Computed values

DFT (r2SCAN) predicts that SrCd2Ga2 (#139) has a volume of 23.4 Å³ per atom.

r2SCAN+U predicts that Zn2CrSbO6 (#11) has a mean spins with what they induce (Cr) of 3 μB.